Calculated properties

G0W0@ωB97X-D3(BJ)//ωB97X-D3(BJ) run on gaseous SnMe3(NEt2), name: (diethylamido)trimethyltin (remark: not checked against measurements) finished: binding energy of occupied level 2 (counted from the highest, with levels of like energy grouped) = 10.2 eV, binding energy of occupied level 3 (counted from the highest, with levels of like energy grouped) = 10.6 eV, binding energy of occupied level 4 (counted from the highest, with levels of like energy grouped) = 11.9 eV, binding energy of occupied level 5 (counted from the highest, with levels of like energy grouped) = 12.4 eV, binding energy of occupied level 6 (counted from the highest, with levels of like energy grouped) = 12.9 eV, binding energy of occupied level 7 (counted from the highest, with levels of like energy grouped) = 13.3 eV
G0W0@ωB97X-D3(BJ)//ωB97X-D3(BJ) run on gaseous SnHCl3, name: trichlorohydridotin (remark: not checked against measurements) finished: binding energy of occupied level 2 (counted from the highest, with levels of like energy grouped) = 12.6 eV, binding energy of occupied level 3 (counted from the highest, with levels of like energy grouped) = 14.0 eV, binding energy of occupied level 4 (counted from the highest, with levels of like energy grouped) = 14.2 eV, binding energy of occupied level 5 (counted from the highest, with levels of like energy grouped) = 17.7 eV, binding energy of occupied level 6 (counted from the highest, with levels of like energy grouped) = 25.1 eV, binding energy of occupied level 7 (counted from the highest, with levels of like energy grouped) = 26.0 eV
G0W0@ωB97X-D3(BJ)//ωB97X-D3(BJ) run on gaseous InMe, name: methylindium (remark: not checked against measurements) finished: binding energy of occupied level 2 (counted from the highest, with levels of like energy grouped) = 12.0 eV, binding energy of occupied level 3 (counted from the highest, with levels of like energy grouped) = 13.3 eV, binding energy of occupied level 4 (counted from the highest, with levels of like energy grouped) = 21.1 eV, binding energy of occupied level 5 (counted from the highest, with levels of like energy grouped) = 24.1 eV
G0W0@ωB97X-D3(BJ)//ωB97X-D3(BJ) run on gaseous [GaBr3]2, name: gallium tribromide dimer (remark: not checked against measurements) finished: binding energy of occupied level 2 (counted from the highest, with levels of like energy grouped) = 11.1 eV, binding energy of occupied level 3 (counted from the highest, with levels of like energy grouped) = 11.2 eV, binding energy of occupied level 4 (counted from the highest, with levels of like energy grouped) = 11.6 eV, binding energy of occupied level 5 (counted from the highest, with levels of like energy grouped) = 12.0 eV, binding energy of occupied level 6 (counted from the highest, with levels of like energy grouped) = 12.5 eV, binding energy of occupied level 7 (counted from the highest, with levels of like energy grouped) = 13.4 eV
G0W0@ωB97X-D3(BJ)//ωB97X-D3(BJ) run on gaseous Sn(vinyl)2, name: divinyltin (remark: not checked against measurements) finished: binding energy of occupied level 2 (counted from the highest, with levels of like energy grouped) = 10.0 eV, binding energy of occupied level 3 (counted from the highest, with levels of like energy grouped) = 10.4 eV, binding energy of occupied level 4 (counted from the highest, with levels of like energy grouped) = 13.2 eV, binding energy of occupied level 5 (counted from the highest, with levels of like energy grouped) = 13.6 eV, binding energy of occupied level 6 (counted from the highest, with levels of like energy grouped) = 14.7 eV, binding energy of occupied level 7 (counted from the highest, with levels of like energy grouped) = 15.6 eV
G0W0@ωB97X-D3(BJ)//ωB97X-D3(BJ) run on gaseous In(OSiH3), name: (siloxo)indium (remark: not checked against measurements) finished: binding energy of occupied level 2 (counted from the highest, with levels of like energy grouped) = 10.5 eV, binding energy of occupied level 3 (counted from the highest, with levels of like energy grouped) = 12.7 eV, binding energy of occupied level 4 (counted from the highest, with levels of like energy grouped) = 14.1 eV, binding energy of occupied level 5 (counted from the highest, with levels of like energy grouped) = 17.3 eV, binding energy of occupied level 6 (counted from the highest, with levels of like energy grouped) = 24.7 eV, binding energy of occupied level 7 (counted from the highest, with levels of like energy grouped) = 28.8 eV